[r²SCAN] Ac2Nb2O7 [Fd-3m]: second-largest principal plasma energy ħω_p as a fraction of the largest = 0.71, solar absorptivity of a planar surface = 84 %, T_vis (daylight, 10 nm thick film) = 93 %, localised surface plasmon Q factor (−ε1/ε2) for 633 nm light = 0.00, optical reflectance for 633 nm light = 10 %
[r²SCAN] Al12W5N13 [I-4m2]: second-largest principal plasma energy ħω_p as a fraction of the largest = 1, solar absorptivity of a planar surface = 65 %, T_vis (daylight, 200 nm thick film) = 0.00 %, localised surface plasmon Q factor (−ε1/ε2) for 555 nm light = 0.00, optical reflectance for 555 nm light = 35 %, polarization-dependent reflectance difference (555 nm) = 6 points
[r²SCAN+rVV10] IrPdPt [P4/nmm]: second-largest principal plasma energy ħω_p as a fraction of the largest = 1, solar absorptivity of a planar surface = 19 %, T_vis (daylight, 10 nm thick film) = 15 %, localised surface plasmon Q factor (−ε1/ε2) for 633 nm light = 1.01, optical reflectance for 633 nm light = 78 %, polarization-dependent reflectance difference (633 nm) = 1 points
[r²SCAN] Y4PtS2 [Cmcm]: second-largest principal plasma energy ħω_p as a fraction of the largest = 0.59, solar absorptivity of a planar surface = 52 %, localised surface plasmon Q factor (−ε1/ε2) for 1064 nm light = 0.16, optical reflectance for 1064 nm light = 60 %, polarization-dependent reflectance difference (1064 nm) = 26 points
[r²SCAN] Al3Ti8O16 [P-4m2], wavelength: 633, thickness: 10 (remark: only rough, in a semimetal): second-largest principal plasma energy ħω_p as a fraction of the largest = 0.61
[r²SCAN] Li4CuZnSi2 [P-6m2]: second-largest principal plasma energy ħω_p as a fraction of the largest = 1, solar absorptivity of a planar surface = 53 %, T_vis (daylight, 10 nm thick film) = 49 %, localised surface plasmon Q factor (−ε1/ε2) for 633 nm light = 0.00, optical reflectance for 633 nm light = 31 %, polarization-dependent reflectance difference (633 nm) = 2 points
[r²SCAN] Ca4GaSn3 [Pmm2]: second-largest principal plasma energy ħω_p as a fraction of the largest = 0.57, solar absorptivity of a planar surface = 56 %, T_vis (daylight, 10 nm thick film) = 25 %, localised surface plasmon Q factor (−ε1/ε2) for 800 nm light = 0.00, optical reflectance for 800 nm light = 42 %, polarization-dependent reflectance difference (800 nm) = 19 points
[r²SCAN] Mg2HfZr3N6 [P3m1]: second-largest principal plasma energy ħω_p as a fraction of the largest = 1, solar absorptivity of a planar surface = 63 %, T_vis (daylight, 200 nm thick film) = 9 %, localised surface plasmon Q factor (−ε1/ε2) for 555 nm light = 0.00, optical reflectance for 555 nm light = 17 %, polarization-dependent reflectance difference (555 nm) = 0 points
[r²SCAN] Np2Fe3Co [P6_3/mmc]: second-largest principal plasma energy ħω_p as a fraction of the largest = 0.86, solar absorptivity of a planar surface = 38 %, T_vis (daylight, 10 nm thick film) = 16 %, localised surface plasmon Q factor (−ε1/ε2) for 633 nm light = 0.04, optical reflectance for 633 nm light = 60 %, polarization-dependent reflectance difference (633 nm) = 2 points
[r²SCAN] CdIn [I4_1/a]: second-largest principal plasma energy ħω_p as a fraction of the largest = 0.85, solar absorptivity of a planar surface = 18 %, T_vis (daylight, 10 nm thick film) = 17 %, localised surface plasmon Q factor (−ε1/ε2) for 633 nm light = 1.25, optical reflectance for 633 nm light = 80 %, polarization-dependent reflectance difference (633 nm) = 4 points
[r²SCAN] La4GaTe3 [P2/c]: second-largest principal plasma energy ħω_p as a fraction of the largest = 0.95, solar absorptivity of a planar surface = 63 %, T_vis (daylight, 10 nm thick film) = 56 %, localised surface plasmon Q factor (−ε1/ε2) for 633 nm light = 0.00, optical reflectance for 633 nm light = 33 %, polarization-dependent reflectance difference (633 nm) = 3 points
[r²SCAN+rVV10] Ta2As [P4/nmm]: second-largest principal plasma energy ħω_p as a fraction of the largest = 1, solar absorptivity of a planar surface = 44 %, T_vis (daylight, 10 nm thick film) = 20 %, localised surface plasmon Q factor (−ε1/ε2) for 633 nm light = 0.00, optical reflectance for 633 nm light = 51 %, polarization-dependent reflectance difference (633 nm) = 2 points
[r²SCAN] Fe2Pd3 [Cmcm]: second-largest principal plasma energy ħω_p as a fraction of the largest = 0.98, solar absorptivity of a planar surface = 37 %, T_vis (daylight, 10 nm thick film) = 19 %, localised surface plasmon Q factor (−ε1/ε2) for 633 nm light = 0.02, optical reflectance for 633 nm light = 56 %, polarization-dependent reflectance difference (633 nm) = 5 points
[r²SCAN+rVV10] LiCuMo2N4 [R3m]: second-largest principal plasma energy ħω_p as a fraction of the largest = 1, solar absorptivity of a planar surface = 63 %, T_vis (daylight, 10 nm thick film) = 50 %, localised surface plasmon Q factor (−ε1/ε2) for 633 nm light = 0.00, optical reflectance for 633 nm light = 28 %, polarization-dependent reflectance difference (633 nm) = 8 points
[r²SCAN+D4] Sb5Te4 [P-3m1]: second-largest principal plasma energy ħω_p as a fraction of the largest = 1, solar absorptivity of a planar surface = 24 %, average interband ε2 from 800 to 2500 nm = 60.3
[r²SCAN] LaMgCo [Cmcm]: second-largest principal plasma energy ħω_p as a fraction of the largest = 0.99, solar absorptivity of a planar surface = 37 %, T_vis (daylight, 200 nm thick film) = 0.00 %, localised surface plasmon Q factor (−ε1/ε2) for 555 nm light = 0.50, optical reflectance for 555 nm light = 65 %, polarization-dependent reflectance difference (555 nm) = 2 points
[r²SCAN] SnV6O12 [R-3]: second-largest principal plasma energy ħω_p as a fraction of the largest = 1, solar absorptivity of a planar surface = 81 %, T_vis (daylight, 10 nm thick film) = 83 %, localised surface plasmon Q factor (−ε1/ε2) for 633 nm light = 0.00, optical reflectance for 633 nm light = 15 %, polarization-dependent reflectance difference (633 nm) = 2 points
[r²SCAN] SmRhIn [P-62m]: second-largest principal plasma energy ħω_p as a fraction of the largest = 0.67, solar absorptivity of a planar surface = 41 %, T_vis (daylight, 10 nm thick film) = 24 %, localised surface plasmon Q factor (−ε1/ε2) for 633 nm light = 0.00, optical reflectance for 633 nm light = 47 %, polarization-dependent reflectance difference (633 nm) = 7 points
[r²SCAN+rVV10] In8SbAs7 [F-43m] (remark: only rough, in a semimetal): second-largest principal plasma energy ħω_p as a fraction of the largest = 1
[r²SCAN] CoCu6Ga3 [P4/mmm]: second-largest principal plasma energy ħω_p as a fraction of the largest = 1, solar absorptivity of a planar surface = 29 %, T_vis (daylight, 10 nm thick film) = 41 %, localised surface plasmon Q factor (−ε1/ε2) for 555 nm light = 0.73, optical reflectance for 555 nm light = 60 %, polarization-dependent reflectance difference (555 nm) = 6 points
[r²SCAN] CaLaMg2Au3Te2 [P4/nmm]: second-largest principal plasma energy ħω_p as a fraction of the largest = 1, solar absorptivity of a planar surface = 44 %, T_vis (daylight, 10 nm thick film) = 32 %, localised surface plasmon Q factor (−ε1/ε2) for 633 nm light = 0.15, optical reflectance for 633 nm light = 60 %, polarization-dependent reflectance difference (633 nm) = 5 points
[r²SCAN+rVV10] NaInBi [P4/nmm]: second-largest principal plasma energy ħω_p as a fraction of the largest = 1, solar absorptivity of a planar surface = 52 %, T_vis (daylight, 10 nm thick film) = 38 %, localised surface plasmon Q factor (−ε1/ε2) for 1550 nm light = 2.60, optical reflectance for 1550 nm light = 68 %, polarization-dependent reflectance difference (1550 nm) = 66 points
[r²SCAN] La2YPo3 [P-3m1]: second-largest principal plasma energy ħω_p as a fraction of the largest = 0.93, solar absorptivity of a planar surface = 55 %, T_vis (daylight, 10 nm thick film) = 75 %, localised surface plasmon Q factor (−ε1/ε2) for 633 nm light = 0.00, optical reflectance for 633 nm light = 26 %, polarization-dependent reflectance difference (633 nm) = 7 points
[r²SCAN] Er10Pb4C3 [I4/mmm]: second-largest principal plasma energy ħω_p as a fraction of the largest = 1, solar absorptivity of a planar surface = 54 %, T_vis (daylight, 200 nm thick film) = 0.00 %, localised surface plasmon Q factor (−ε1/ε2) for 555 nm light = 0.00, optical reflectance for 555 nm light = 47 %, polarization-dependent reflectance difference (555 nm) = 2 points